Formula; Space group; Theory; r2SCAN Eg w/o SOC [eV]; experimental value
tetragonal RbNa2Cd2F7; I4/mmm; r²SCAN; 4.10; -
orthorhombic Mg2PdO4; Imma; r²SCAN; 1.06; -
monoclinic CaH3SBr3; Cm; r²SCAN; 4.82; -
orthorhombic CdSnBrCl3; Cmcm; r²SCAN; 2.69; -
orthorhombic CsIn3F10; Pmma; r²SCAN; 4.69; -
triclinic CsLiPb2Cl6; P1; r²SCAN; 3.32; -
Cu2GeSe2S; Cmc21; r²SCAN; 0.30; -
triclinic C12H22Cl2MgN10O6; P-1; r²SCAN; 3.18; -
orthorhombic RbTl2PbBr5; Immm; r²SCAN; 2.80; -
KHg2InF8; P-1; r²SCAN; 2.59; -
trigonal Sr3P2O2S6; P-3m1; r²SCAN; 2.17; -
C8H24O12Si8; R-3; r²SCAN; 6.31; -
orthorhombic RbPb2F5; Immm; r²SCAN; 4.37; -
monoclinic C12H16CaK2N12O16; C2/m; r²SCAN; 5.08; -
orthorhombic Mg2GaNbN4; Pmn2_1; r²SCAN; 3.38; -
Cs3AgSe2; R-3c; r²SCAN; 2.30; -
CaTi4O9; P4/n; r²SCAN; 3.03; -
orthorhombic Na2LiAlAs2; Ibam; r²SCAN; 1.83; -
monoclinic SrAlVO5; C2/c; r²SCAN; 2.65; -
AgBSe2; C2/m; r²SCAN; 1.08; -
Bi4V2O11; P-1; r²SCAN; 2.47; -
orthorhombic YTaIr2Sb2; Pmn2_1; r²SCAN; 1.04; -
monoclinic Al(SeH)Se; Pm; r²SCAN; 3.35; -
Rb2Sr(TeO3)2; R-3m; r²SCAN; 3.99; -
tetragonal NaMgP; P4/nmm; r²SCAN; 2.36; -
33R-SiC; R3m; r²SCAN; 2.35; band gap 3.0 eV (33R, 4.2 K)
tetragonal Ga2PoSe4; I4/m; r²SCAN; 1.67; -
orthorhombic CuGa2AsSe2; Cmc2_1; r²SCAN; 0.38; -
BaSe2; Cm; r²SCAN; 1.39; -
orthorhombic Ca3BiO3Cl3; Pnma; r²SCAN; 4.61; -
monoclinic LiSiF5; C2/c; r²SCAN; 8.61; -
monoclinic K4CuAgAs2; C2/m; r²SCAN; 1.43; -